Calculated properties

- amorphous gallium zinc oxide with an atomic Ga:Zn ratio of 5:1, O atom (bonded to 3 Ga at 1.86 to 1.89 Å), defect-free, melt-quenched sample 8: DFT-r2SCAN (remark: such values missed their lab check; a learned potential made the glass) ¹⁷O C_Q 5.55 MHz, electric field gradient asymmetry parameter 0.23
- amorphous Ga2O3, O atom (bonded to 3 Ga at 1.80 to 1.92 Å), defect-free, quenched sample 5: HSE06 on r2SCAN geometries (remark: such values missed their lab check; a learned potential made the glass) ¹⁷O C_Q 5.11 MHz
- amorphous gallium zinc oxide with an atomic Ga:Zn ratio of 1:2, O atom (bonded to 1 Ga and 3 Zn at 1.89 to 2.11 Å), defect-free, melt-quenched sample 6: HSE06 on r2SCAN geometries (remark: such values missed their lab check; a learned potential made the glass) ¹⁷O C_Q -2.47 MHz
- amorphous oxide with a metal composition of In:Ga:Zn = 1:4:1, O atom (neighbours Ga at 1.90 Å (which has 4 O), Zn at 1.99 Å (5 O), Ga at 2.00 Å (3 O); 2.53 Å from the defect) at an O vacancy (charge 0; the missing O was bonded to 3 Ga; nearest metals Ga at 2.2 Å, Ga at 2.3 Å, Ga at 2.3 Å, Zn at 2.8 Å and Ga at 3.1 Å): DFT-r2SCAN (remark: such values missed their lab check; a learned potential made the glass; includes a lasting rearrangement of the glass) ¹⁷O C_Q -5.96 MHz, electric field gradient asymmetry parameter 0.66
- amorphous indium gallium oxide with an atomic In:Ga ratio of 1:2, O atom (bonded to 1 In and 2 Ga; 3.88 Å from the defect) at interstitial H (charge -1; as a hydroxyl; nearest metals In at 2.5 Å, In at 2.5 Å, In at 2.5 Å, Ga at 2.9 Å and Ga at 3.1 Å): HSE06 on r2SCAN geometries (remark: such values missed their lab check; a learned potential made the glass; metals trap two of the electrons, and in HSE06 such forms are almost never as stable as charge +1; includes a lasting rearrangement of the glass) ¹⁷O C_Q 3.87 MHz
- amorphous oxide with a metal composition of In:Ga:Zn = 3:2:1, O atom (bonded to 3 In and 1 Ga; 3.10 Å from the defect) at an O vacancy holding one H (charge +1; as H on metal; the missing O was bonded to 4 In; nearest metals In at 2.0 Å, In at 2.2 Å, In at 2.2 Å, In at 2.3 Å and Ga at 3.3 Å): LAK on r2SCAN geometries (remark: such values missed their lab check; a learned potential made the glass; the sign means little, as η is near 1) ¹⁷O C_Q -1.92 MHz
- amorphous gallium zinc oxide with an atomic Ga:Zn ratio of 1:5, O atom (bonded to 2 Ga and 2 Zn; 3.90 Å from the defect) at interstitial H (charge +1; as a hydroxyl; nearest metals Zn at 2.5 Å, Ga at 2.5 Å, Zn at 2.5 Å, Zn at 2.6 Å and Zn at 2.7 Å): LAK on r2SCAN geometries (remark: such values missed their lab check; a learned potential made the glass; the sign means little, as η is near 1) ¹⁷O C_Q 2.74 MHz
- amorphous indium zinc oxide with an atomic In:Zn ratio of 2:1, O atom (bonded to 1 In and 3 Zn; 2.59 Å from the defect) at interstitial H (charge -1; as H on metal; nearest metals In at 1.8 Å, Zn at 2.2 Å, Zn at 2.5 Å, In at 2.7 Å and In at 3.0 Å): HSE06 on r2SCAN geometries (remark: such values missed their lab check; a learned potential made the glass; usually not the lowest form at this charge; includes a lasting rearrangement of the glass) ¹⁷O C_Q 1.77 MHz